Relaxed structures from a DFT study of B on Si's site next to Mg on Si's site in SiC (P63mc)

They can include metastable forms and reference structures, such as a clean host or a free molecule. Learned potentials proposed many of the starting structures, and made any amorphous part.

A periodic cell (BC200MgSi198, charge -2, net moment 1 μB), relaxed in HSE06:
400
Lattice="15.3638 0 0 -7.6819 13.3055 0 0 0 20.1123" pbc="T T T"
Si 6.144 0 -0.001
Si 9.218 0.001 -0.001
Si -1.537 2.661 0
Si 1.536 2.659 0
Si 4.608 2.66 -0.001
Si 7.682 2.662 0
Si 10.754 2.661 -0.001
Si -3.074 5.322 -0.001
Si -0.001 5.322 -0.001
Si 6.146 5.322 -0.002
Si 9.218 5.323 -0.002
Si -1.538 7.983 -0.001
Si 1.536 7.983 -0.002
Si 4.61 7.983 -0.002
Si 10.754 7.982 -0.001
Si -3.074 10.644 -0.002
Si -0.001 10.644 -0.002
Si 3.073 10.644 -0.002
C 3.072 -0.001 1.883
C 6.144 -0.001 1.884
C 9.218 0 1.884
C 12.29 0 1.883
C 15.362 -0.001 1.883
C -1.538 2.661 1.885
C 1.536 2.66 1.886
C 4.608 2.661 1.885
C 7.682 2.661 1.885
C 10.754 2.661 1.885
C -3.074 5.322 1.886
C -0.001 5.323 1.884
C 3.072 5.323 1.882
C 6.146 5.323 1.884
C 9.218 5.322 1.885
C -1.538 7.983 1.885
C 1.536 7.983 1.884
C 4.609 7.983 1.884
C 7.681 7.982 1.882
C 10.754 7.982 1.884
C -3.074 10.644 1.884
C -0.001 10.643 1.883
C 3.072 10.644 1.884
C 6.143 10.644 1.88
C 9.217 10.644 1.883
Si -0.001 1.772 2.518
Si 3.072 1.77 2.52
Si 6.145 1.774 2.516
Si 9.217 1.774 2.517
Si 12.291 1.773 2.517
Si -1.537 4.434 2.517
Si 1.536 4.435 2.514
Si 4.608 4.436 2.514
Si 7.681 4.435 2.517
Si 10.754 4.435 2.517
Si -3.075 7.097 2.518
Si -0.001 7.096 2.516
Si 3.072 7.096 2.515
Si 6.145 7.097 2.517
Si 9.217 7.097 2.517
Si -4.61 9.757 2.515
Si -1.538 9.758 2.516
Si 1.535 9.757 2.516
Si 4.609 9.758 2.517
Si 7.679 9.756 2.512
Si -6.146 12.419 2.516
Si -3.076 12.419 2.518
Si 0 12.418 2.513
Si 3.072 12.418 2.515
Si 6.144 12.417 2.514
C -0.002 1.771 4.405
C 3.072 1.769 4.41
C 6.145 1.774 4.403
C 9.217 1.774 4.406
C 12.29 1.773 4.406
C -1.538 4.434 4.408
C 1.536 4.438 4.4
C 4.609 4.438 4.401
C 7.681 4.435 4.407
C 10.754 4.435 4.407
C -3.076 7.097 4.409
C -0.001 7.097 4.405
C 3.072 7.097 4.405
C 6.146 7.097 4.406
C 9.217 7.097 4.407
C -4.611 9.757 4.401
C -1.538 9.758 4.405
C 1.535 9.757 4.406
C 4.609 9.758 4.407
C 7.675 9.755 4.396
C -6.146 12.418 4.402
C -3.076 12.418 4.407
C 0.002 12.416 4.399
C 3.072 12.418 4.404
C 6.141 12.415 4.4
Si -1.535 2.658 5.035
Si 1.536 2.662 5.029
Si 4.607 2.663 5.029
Si 7.679 2.66 5.033
Si 10.754 2.66 5.032
Si -3.074 5.323 5.033
Si 0 5.322 5.03
Si 3.072 5.322 5.03
Si 6.144 5.323 5.032
Si 9.217 5.323 5.032
Si -1.538 7.984 5.031
Si 1.536 7.984 5.03
Si 4.609 7.984 5.031
Si 7.682 7.987 5.036
Si 10.75 7.988 5.038
Si -3.077 10.645 5.032
Si -0.002 10.645 5.031
Si 3.073 10.645 5.031
Si 6.147 10.646 5.037
Si 9.21 10.643 5.019
Si -1.535 13.302 5.027
Si 1.536 13.304 5.03
Si 4.609 13.303 5.031
Si 7.678 13.297 5.034
Si -4.613 13.3 5.054
C 9.219 -0.001 6.911
C -1.536 2.658 6.917
C 1.536 2.67 6.897
C 4.608 2.669 6.898
C 7.68 2.66 6.916
C 10.754 2.661 6.915
C -3.075 5.324 6.916
C -0.001 5.324 6.912
C 3.073 5.324 6.912
C 6.147 5.326 6.913
C 9.217 5.324 6.914
C -1.537 7.984 6.913
C 1.536 7.984 6.914
C 4.609 7.984 6.914
C 7.684 7.989 6.918
C 10.748 7.99 6.921
C -3.078 10.641 6.911
C -0.003 10.645 6.915
C 3.072 10.645 6.915
C 6.149 10.645 6.92
C 9.201 10.635 6.878
C -4.614 13.299 6.946
C -1.529 13.299 6.896
C 4.607 13.304 6.911
C 7.672 13.29 6.903
Si 7.68 0.883 7.55
Si 10.756 0.884 7.545
Si 0.004 3.547 7.55
Si 3.072 3.542 7.542
Si 6.141 3.55 7.55
Si 9.216 3.549 7.546
Si 12.293 3.547 7.547
Si -1.536 6.211 7.545
Si 1.536 6.209 7.544
Si 4.609 6.21 7.545
Si 7.682 6.218 7.547
Si 10.751 6.217 7.548
Si -3.075 8.872 7.549
Si -0.002 8.872 7.545
Si 3.073 8.871 7.544
Si 6.147 8.874 7.55
Si -4.646 11.494 7.548
Si -1.548 11.536 7.544
Si 1.535 11.532 7.545
Si 4.615 11.531 7.548
Si 1.506 0.898 7.561
Si 4.63 0.895 7.56
Si 13.832 0.876 7.553
Si 9.214 8.896 7.576
Si 7.702 11.521 7.581
C 7.717 0.883 9.438
C 10.757 0.886 9.435
C 13.802 0.868 9.439
C 1.369 0.973 9.364
C 4.766 0.966 9.368
C 3.072 3.547 9.431
C -0.013 3.578 9.437
C 6.16 3.582 9.438
C 9.221 3.555 9.436
C 12.29 3.551 9.436
C -1.539 6.215 9.435
C 1.537 6.213 9.435
C 4.609 6.214 9.435
C 7.693 6.236 9.435
C 10.749 6.226 9.436
C -3.06 8.851 9.437
C 0.002 8.872 9.436
C 3.074 8.871 9.435
C 6.143 8.873 9.437
C -4.751 11.183 9.4
C -1.56 11.534 9.434
C 1.536 11.53 9.436
C 4.623 11.528 9.436
C 9.213 8.963 9.466
C 7.779 11.474 9.472
Si 6.149 0.023 10.045
Si 1.519 2.647 10.04
Si 4.624 2.65 10.041
Si -7.669 13.283 10.04
Mg -4.63 13.285 10.032
Si 9.229 0.001 10.057
Si -1.531 2.65 10.05
Si 7.682 2.662 10.051
Si 10.756 2.662 10.053
Si -3.078 5.33 10.054
Si -0.005 5.329 10.056
Si 3.074 5.313 10.052
Si 6.157 5.342 10.055
Si 9.218 5.332 10.053
Si -1.533 7.981 10.059
Si 1.538 7.985 10.055
Si 4.614 7.988 10.055
Si 7.701 8.024 10.056
Si 10.73 8.02 10.054
Si -3.098 10.623 10.073
Si -0.013 10.65 10.054
Si 3.082 10.645 10.054
B 9.193 10.639 10.075
Si 6.195 10.653 10.051
Si 4.606 13.302 10.055
C 9.214 10.645 11.828
C 6.148 -0.001 11.944
C -1.535 2.66 11.941
C 1.538 2.659 11.94
C 4.609 2.659 11.941
C 7.682 2.662 11.942
C 10.755 2.661 11.942
C -3.073 5.325 11.941
C 0.001 5.325 11.944
C 3.073 5.322 11.941
C 6.147 5.328 11.943
C 9.218 5.325 11.941
C -4.609 7.986 11.941
C -1.533 7.983 11.945
C 1.537 7.984 11.943
C 4.609 7.984 11.942
C 7.681 7.987 11.942
C -0.001 10.645 11.943
C 3.074 10.644 11.942
C 6.146 10.645 11.941
C -7.681 13.303 11.94
C 1.54 13.304 11.945
C 4.607 13.303 11.944
C -3.071 10.644 11.952
C -4.607 13.292 12.113
Si -4.639 9.779 12.532
Si 7.711 9.778 12.532
Si -6.132 12.398 12.548
Si 3.072 1.747 12.575
Si 0.009 1.763 12.561
Si 6.139 1.77 12.565
Si 9.217 1.774 12.566
Si 12.295 1.772 12.565
Si -1.535 4.433 12.564
Si 1.538 4.424 12.563
Si 4.61 4.427 12.563
Si 7.681 4.436 12.565
Si 10.754 4.437 12.565
Si -3.077 7.103 12.564
Si 0.001 7.096 12.57
Si 3.075 7.094 12.566
Si 6.15 7.102 12.566
Si 9.218 7.104 12.562
Si -1.543 9.76 12.57
Si 1.536 9.759 12.566
Si 4.617 9.76 12.564
Si -3.087 12.427 12.585
Si -0.005 12.423 12.567
Si 3.075 12.418 12.57
Si 6.156 12.42 12.561
C -4.616 9.763 14.449
C 7.686 9.759 14.447
C 0.002 1.772 14.463
C 3.073 1.792 14.482
C 6.145 1.773 14.466
C 9.219 1.774 14.463
C 12.291 1.774 14.462
C -1.537 4.435 14.461
C 1.536 4.437 14.462
C 4.611 4.437 14.461
C 7.682 4.435 14.461
C 10.755 4.436 14.461
C -3.073 7.098 14.461
C 0.001 7.096 14.464
C 3.073 7.096 14.462
C 6.146 7.098 14.462
C 9.218 7.096 14.459
C -1.535 9.754 14.465
C 1.537 9.757 14.462
C 4.61 9.757 14.46
C -6.164 12.4 14.471
C -3.051 12.407 14.488
C 0.004 12.418 14.464
C 3.073 12.418 14.465
C 6.142 12.419 14.46
Si 9.219 -0.001 15.08
Si -1.532 2.658 15.078
Si 1.538 2.661 15.084
Si 4.606 2.662 15.084
Si 7.679 2.66 15.079
Si 10.756 2.661 15.079
Si -3.072 5.324 15.078
Si 0.001 5.321 15.079
Si 3.073 5.32 15.078
Si 6.145 5.324 15.078
Si 9.218 5.324 15.077
Si -4.611 7.992 15.071
Si -1.537 7.983 15.08
Si 1.537 7.983 15.08
Si 4.61 7.984 15.078
Si 7.683 7.99 15.071
Si -3.075 10.643 15.08
Si -0.001 10.645 15.08
Si 3.075 10.644 15.079
Si 6.152 10.644 15.07
Si 9.214 10.645 15.08
Si -4.613 13.3 15.053
Si -1.534 13.302 15.088
Si 4.612 13.304 15.078
Si 7.684 13.298 15.078
C 6.15 0.002 16.977
C 9.219 0.001 16.971
C 12.291 0.001 16.969
C 15.361 0.001 16.971
C -1.537 2.662 16.969
C 1.533 2.663 16.975
C 4.612 2.663 16.975
C 7.683 2.662 16.97
C 10.755 2.662 16.969
C -3.073 5.322 16.968
C -0.001 5.322 16.97
C 3.073 5.322 16.969
C 6.146 5.322 16.969
C 9.219 5.323 16.967
C -4.609 7.984 16.965
C -1.537 7.982 16.97
C 1.536 7.983 16.969
C 4.609 7.983 16.968
C 7.682 7.984 16.965
C -3.074 10.639 16.973
C 0 10.644 16.97
C 3.073 10.644 16.969
C 6.147 10.644 16.964
C 9.218 10.64 16.973
C -4.61 13.304 16.962
Si 1.538 0.885 17.593
Si 4.606 0.885 17.593
Si 7.682 0.888 17.6
Si 10.755 0.887 17.596
Si 13.829 0.887 17.596
Si -0.001 3.547 17.598
Si 3.072 3.546 17.597
Si 6.146 3.548 17.598
Si 9.218 3.549 17.596
Si 12.291 3.548 17.595
Si -1.537 6.209 17.596
Si 1.536 6.208 17.595
Si 4.609 6.209 17.595
Si 7.682 6.211 17.593
Si 10.754 6.211 17.593
Si -3.075 8.869 17.597
Si -0.001 8.87 17.596
Si 3.073 8.87 17.596
Si 6.147 8.871 17.592
Si 9.218 8.87 17.596
Si -4.611 11.532 17.592
Si -1.539 11.531 17.596
Si 1.536 11.532 17.596
Si 4.611 11.531 17.593
Si 7.683 11.531 17.594
C 1.536 0.886 19.489
C 4.608 0.887 19.489
C 7.683 0.888 19.492
C 10.754 0.888 19.489
C 13.826 0.888 19.49
C -0.001 3.548 19.492
C 3.072 3.548 19.491
C 6.146 3.548 19.492
C 9.218 3.549 19.49
C 12.29 3.548 19.49
C -1.537 6.209 19.49
C 1.535 6.209 19.489
C 4.609 6.209 19.489
C 7.682 6.209 19.487
C 10.754 6.209 19.488
C -3.074 8.868 19.491
C -0.001 8.869 19.49
C 3.072 8.87 19.489
C 6.145 8.87 19.487
C 9.218 8.868 19.49
C -4.61 11.531 19.489
C -1.537 11.53 19.49
C 1.536 11.531 19.49
C 4.609 11.531 19.487
C 7.681 11.531 19.489
Si 0 0 20.11
Si 3.072 -0.001 20.11
Si 12.291 0 20.11
Si 3.072 5.322 20.11
Si 7.682 7.983 20.11
Si -6.146 10.644 20.11
Si 6.145 10.644 20.108

A periodic cell (BC200MgSi198, net moment 3 μB), relaxed in DD-r2SCAN (15.1% exact exchange):
400
Lattice="15.3472 0 0 -7.6736 13.291 0 0 0 20.0951" pbc="T T T"
Si 0 -0.001 -0.002
Si 3.069 -0.001 -0.001
Si 6.138 -0.001 0
Si 9.208 0 0
Si 12.277 0 -0.002
Si -1.535 2.658 0
Si 1.534 2.658 0.001
Si 4.603 2.658 0.001
Si 7.674 2.659 0
Si 10.743 2.658 0
Si -3.07 5.317 -0.001
Si -0.001 5.317 0
Si 3.069 5.317 -0.001
Si 6.139 5.317 -0.001
Si 9.208 5.317 -0.001
Si -4.605 7.974 -0.002
Si -1.536 7.974 0
Si 1.534 7.975 0
Si 4.604 7.975 -0.001
Si -3.07 10.633 -0.001
Si 0 10.632 -0.001
Si 3.069 10.633 -0.001
C 3.069 -0.001 1.883
C 6.137 -0.001 1.885
C 9.208 0 1.883
C 12.277 0 1.882
C 15.346 -0.001 1.883
C -1.536 2.658 1.884
C 1.535 2.657 1.886
C 4.602 2.657 1.886
C 7.673 2.658 1.884
C 10.742 2.658 1.884
C -3.07 5.316 1.884
C -0.001 5.316 1.883
C 3.069 5.317 1.883
C 6.138 5.317 1.883
C 9.208 5.316 1.883
C -1.536 7.974 1.884
C 1.534 7.975 1.884
C 4.604 7.975 1.884
C 7.673 7.973 1.881
C 10.742 7.973 1.882
C -3.071 10.633 1.884
C -0.001 10.632 1.883
C 3.069 10.633 1.883
C 6.137 10.632 1.88
C 9.207 10.632 1.882
Si -0.002 1.771 2.512
Si 3.069 1.768 2.515
Si 6.139 1.772 2.512
Si 9.208 1.772 2.512
Si 12.277 1.771 2.512
Si -1.536 4.43 2.512
Si 1.534 4.431 2.51
Si 4.604 4.431 2.511
Si 7.673 4.431 2.512
Si 10.742 4.43 2.512
Si -3.071 7.088 2.513
Si -0.001 7.089 2.511
Si 3.069 7.089 2.512
Si 6.139 7.089 2.513
Si 9.207 7.089 2.513
Si -4.605 9.744 2.51
Si -1.536 9.746 2.511
Si 1.534 9.747 2.512
Si 4.604 9.747 2.513
Si 7.67 9.745 2.508
Si -6.14 12.404 2.511
Si -3.072 12.404 2.513
Si 0 12.404 2.511
Si 3.069 12.404 2.511
Si 6.137 12.403 2.51
C -0.001 1.769 4.403
C 3.068 1.765 4.41
C 6.138 1.771 4.402
C 9.207 1.772 4.402
C 12.277 1.771 4.402
C -1.536 4.43 4.403
C 1.534 4.432 4.398
C 4.603 4.432 4.4
C 7.672 4.43 4.402
C 10.742 4.43 4.402
C -3.072 7.089 4.404
C -0.001 7.089 4.401
C 3.069 7.09 4.402
C 6.138 7.089 4.403
C 9.207 7.088 4.403
C -4.607 9.744 4.398
C -1.536 9.746 4.401
C 1.533 9.747 4.403
C 4.604 9.747 4.404
C 7.667 9.743 4.394
C -6.14 12.403 4.402
C -3.073 12.403 4.408
C 0 12.403 4.4
C 3.068 12.404 4.401
C 6.135 12.402 4.399
Si 9.208 -0.001 5.022
Si 1.533 2.661 5.015
Si 4.603 2.66 5.018
Si 7.673 2.658 5.023
Si 10.742 2.658 5.023
Si 13.811 2.657 5.023
Si -0.001 5.317 5.021
Si 3.069 5.318 5.022
Si 6.139 5.318 5.023
Si 9.207 5.317 5.024
Si 12.276 5.316 5.024
Si -1.536 7.973 5.022
Si 1.534 7.975 5.023
Si 4.604 7.976 5.024
Si 7.673 7.976 5.028
Si 10.739 7.975 5.029
Si -3.073 10.627 5.022
Si -0.002 10.632 5.024
Si 3.069 10.633 5.024
Si 6.14 10.632 5.029
Si 9.199 10.626 5.01
Si -4.608 13.282 5.035
Si -1.534 13.289 5.018
Si 4.603 13.289 5.022
Si 7.669 13.283 5.021
C 9.208 -0.001 6.906
C 1.534 2.669 6.894
C 4.602 2.665 6.9
C 7.672 2.658 6.909
C 10.742 2.657 6.907
C 13.812 2.656 6.909
C 0 5.318 6.905
C 3.069 5.319 6.907
C 6.139 5.319 6.907
C 9.207 5.316 6.907
C 12.276 5.316 6.909
C -1.534 7.972 6.905
C 1.534 7.976 6.907
C 4.604 7.976 6.908
C 7.674 7.977 6.911
C 10.737 7.977 6.913
C -3.073 10.624 6.905
C -0.004 10.633 6.91
C 3.069 10.634 6.909
C 6.143 10.633 6.914
C 9.19 10.619 6.874
C -1.532 13.286 6.9
C 4.602 13.289 6.905
C 7.665 13.276 6.902
C -4.611 13.274 6.956
Si 1.506 0.9 7.512
Si 4.619 0.896 7.526
Si 7.675 0.885 7.534
Si 10.743 0.885 7.534
Si 13.811 0.879 7.533
Si -0.003 3.549 7.532
Si 3.068 3.548 7.531
Si 6.14 3.55 7.535
Si 9.208 3.546 7.536
Si 12.276 3.544 7.536
Si -1.536 6.202 7.534
Si 1.534 6.205 7.535
Si 4.605 6.206 7.536
Si 7.675 6.209 7.537
Si 10.739 6.206 7.538
Si -3.07 8.851 7.537
Si -0.001 8.86 7.536
Si 3.07 8.862 7.536
Si 6.14 8.861 7.54
Si -4.638 11.456 7.535
Si -1.545 11.515 7.534
Si 1.533 11.518 7.536
Si 4.609 11.517 7.538
Si 9.203 8.876 7.564
Si 7.691 11.5 7.569
C 7.692 0.886 9.426
C 10.746 0.886 9.425
C 13.804 0.875 9.423
C 1.338 1 9.361
C 4.76 0.981 9.378
C 9.21 3.547 9.426
C 12.277 3.544 9.427
C -0.013 3.566 9.424
C 3.069 3.552 9.425
C 6.152 3.57 9.427
C -1.535 6.2 9.424
C 1.535 6.208 9.426
C 4.605 6.209 9.426
C 7.684 6.222 9.426
C 10.737 6.213 9.426
C -3.055 8.828 9.426
C 0.001 8.86 9.427
C 3.071 8.862 9.426
C 6.138 8.861 9.428
C -4.739 11.161 9.392
C -1.561 11.514 9.427
C 1.533 11.516 9.428
C 4.619 11.515 9.427
C 9.206 8.943 9.454
C 7.767 11.456 9.463
Si 7.677 2.663 10.048
Si 10.743 2.659 10.047
Si 13.813 2.654 10.047
Si 3.072 5.327 10.048
Si 6.148 5.341 10.05
Si 9.209 5.324 10.046
Si 12.273 5.322 10.046
Si 1.538 7.979 10.048
Si 4.608 7.981 10.048
Si 7.689 8.011 10.049
Si 10.72 8 10.045
Si -0.007 10.63 10.048
Si 3.078 10.632 10.047
Si 6.18 10.631 10.046
Mg -4.645 13.186 9.979
Si 1.526 2.695 10.059
Si 4.612 2.688 10.057
Si -0.002 5.33 10.05
Si -1.526 7.965 10.051
Si -3.087 10.587 10.061
B 9.179 10.615 10.071
Si 7.659 13.229 10.059
Si -1.515 13.281 10.059
Si 1.544 13.285 10.051
Si 4.6 13.279 10.05
C 9.203 10.627 11.82
C 6.147 -0.001 11.938
C 9.212 0 11.934
C 12.277 -0.001 11.933
C -1.533 2.657 11.93
C 1.534 2.666 11.936
C 4.607 2.667 11.938
C 7.674 2.659 11.932
C 10.744 2.659 11.931
C -3.069 5.318 11.93
C 0 5.32 11.933
C 3.07 5.32 11.933
C 6.141 5.323 11.933
C 9.209 5.317 11.931
C -4.604 7.975 11.929
C -1.532 7.972 11.933
C 1.535 7.976 11.932
C 4.605 7.976 11.932
C 7.673 7.976 11.931
C -3.067 10.627 11.936
C -0.001 10.633 11.933
C 3.071 10.633 11.932
C 6.139 10.632 11.931
C 7.668 13.288 11.935
C 3.071 0.002 12.135
Si -4.633 9.757 12.527
Si 7.694 9.758 12.527
Si -6.168 12.357 12.536
Si 0 1.769 12.559
Si 3.071 1.802 12.578
Si 6.142 1.775 12.564
Si 9.21 1.773 12.561
Si 12.278 1.771 12.559
Si -1.535 4.432 12.559
Si 1.534 4.439 12.565
Si 4.608 4.441 12.564
Si 7.675 4.434 12.56
Si 10.743 4.432 12.558
Si -3.073 7.092 12.557
Si 0.001 7.091 12.563
Si 3.072 7.093 12.561
Si 6.143 7.097 12.559
Si 9.208 7.093 12.555
Si -1.533 9.741 12.563
Si 1.537 9.747 12.56
Si 4.609 9.748 12.558
Si -3.041 12.387 12.576
Si 0.008 12.403 12.565
Si 3.072 12.403 12.563
Si 6.135 12.399 12.561
C 0.002 1.773 14.45
C 12.278 1.773 14.45
C -1.534 4.431 14.449
C 10.743 4.431 14.449
C -3.069 7.09 14.448
C 6.14 7.092 14.45
C 9.209 7.089 14.446
C 4.605 9.748 14.449
C 7.679 9.75 14.434
C -4.61 9.75 14.434
C -6.143 12.396 14.448
C 6.137 12.406 14.45
C 3.07 1.784 14.469
C 6.139 1.773 14.453
C 9.209 1.773 14.451
C 1.535 4.434 14.453
C 4.606 4.435 14.453
C 7.674 4.432 14.45
C 0.001 7.09 14.452
C 3.07 7.09 14.451
C -1.534 9.745 14.451
C 1.535 9.748 14.45
C -3.059 12.401 14.467
C 0.004 12.405 14.453
C 3.07 12.405 14.452
Si 6.146 0.002 15.078
Si 9.211 0.001 15.073
Si 12.278 0 15.071
Si -1.535 2.659 15.07
Si 1.531 2.664 15.077
Si 4.609 2.665 15.078
Si 7.676 2.661 15.072
Si 10.744 2.66 15.071
Si -3.07 5.318 15.069
Si -0.001 5.318 15.073
Si 3.07 5.32 15.074
Si 6.141 5.321 15.072
Si 9.209 5.319 15.069
Si -4.606 7.978 15.062
Si -1.535 7.974 15.071
Si 1.536 7.976 15.072
Si 4.606 7.977 15.07
Si 7.676 7.98 15.063
Si -3.073 10.624 15.069
Si 0.001 10.632 15.073
Si 3.071 10.633 15.071
Si 6.144 10.631 15.064
Si 9.207 10.626 15.067
Si -4.606 13.289 15.064
Si 7.671 13.29 15.067
C 0.001 0 16.953
C 3.069 0 16.952
C 6.14 0.001 16.959
C 9.209 0.001 16.957
C 12.278 0.001 16.955
C -1.534 2.659 16.955
C 1.534 2.66 16.959
C 4.606 2.66 16.96
C 7.674 2.659 16.956
C 10.743 2.659 16.955
C -3.069 5.317 16.954
C 0 5.317 16.956
C 3.07 5.317 16.957
C 6.14 5.318 16.956
C 9.209 5.317 16.954
C -4.604 7.976 16.95
C -1.535 7.975 16.956
C 1.535 7.975 16.956
C 4.604 7.975 16.955
C 7.674 7.977 16.95
C -6.139 10.633 16.954
C -3.071 10.631 16.954
C 0 10.633 16.956
C 3.07 10.633 16.955
C 6.14 10.633 16.951
Si 1.535 0.886 17.583
Si 4.603 0.886 17.583
Si 7.675 0.887 17.586
Si 10.744 0.887 17.584
Si 13.813 0.886 17.582
Si -0.001 3.545 17.586
Si 3.069 3.546 17.586
Si 6.141 3.546 17.586
Si 9.209 3.546 17.583
Si 12.278 3.545 17.583
Si -1.535 6.203 17.584
Si 1.534 6.203 17.584
Si 4.605 6.204 17.584
Si 7.674 6.205 17.581
Si 10.743 6.204 17.581
Si -3.071 8.86 17.583
Si 0 8.86 17.584
Si 3.07 8.861 17.584
Si 6.14 8.861 17.581
Si 9.208 8.861 17.581
Si -4.605 11.518 17.581
Si -1.535 11.518 17.583
Si 1.535 11.519 17.584
Si 4.605 11.518 17.581
Si 7.674 11.518 17.581
C 1.534 0.886 19.473
C 4.603 0.886 19.474
C 7.673 0.886 19.476
C 10.743 0.886 19.474
C 13.813 0.886 19.473
C 0 3.544 19.475
C 3.069 3.545 19.475
C 6.139 3.545 19.476
C 9.208 3.545 19.474
C 12.277 3.544 19.474
C -1.535 6.202 19.474
C 1.534 6.203 19.474
C 4.604 6.203 19.474
C 7.674 6.203 19.472
C 10.743 6.203 19.472
C -3.07 8.86 19.473
C -0.001 8.86 19.474
C 3.069 8.861 19.474
C 6.139 8.861 19.472
C 9.208 8.86 19.472
C -4.605 11.519 19.472
C -1.536 11.519 19.473
C 1.534 11.519 19.474
C 4.604 11.519 19.472
C 7.673 11.519 19.471
Si 7.673 7.974 20.093
Si -6.14 10.632 20.093
Si 6.138 10.633 20.092
